Computed values

Task: estimate the r²SCAN result for an In atom (bonded to 5 O and 1 H; to 6 O without the defect; 2.14 Å from the defect) at an O vacancy holding one H (charge +1; as H on metal; the missing O was bonded to 4 In; nearest metals In at 2.0 Å, In at 2.3 Å, In at 2.4 Å, In at 2.5 Å and In at 3.3 Å) in amorphous In-Ga-O with In:Ga = 2:1 (remark: not checked against measurements; a learned potential made the glass; includes a lasting rearrangement of the glass; without the cell's charged background, about 0.2 eV higher per unit of positive charge; with the core hole its sign may differ).
Answer: In 1s binding energy shift in the initial-state approximation, relative to the In mean in the pristine film 0.15 eV and initial-state indium 1s core-electron binding energy minus that of the same atom without the defect 0.19 eV

Q: What does r²SCAN give for an In atom (with a share of the trapped electrons; neighbours O at 2.10, 2.21, 2.34 and 2.41 Å; nearest metal In at 2.98 Å; 2.09 Å from the defect) at an O vacancy with one H 4.1 Å away (charge -1; as H on metal; the missing O was bonded to 2 Ga and 1 Zn; the metals nearest to the vacant site are In at 2.0 Å, In at 2.1 Å, In at 2.4 Å, Ga at 2.8 Å and Ga at 3.5 Å) in amorphous InGaZnO4 (remark: not checked against measurements; a learned potential made the glass; it may ionize in a larger cell; metals trap two of the electrons, and in HSE06 such forms are almost never as stable as charge +1; without the cell's charged background, about 0.2 eV higher per unit of positive charge; with the core hole its sign may differ)?
A: The In 1s binding energy shift in the initial-state approximation, relative to the In mean in the pristine film is -0.09 eV and the initial-state indium 1s core-electron binding energy minus that of the same atom without the defect is -0.17 eV.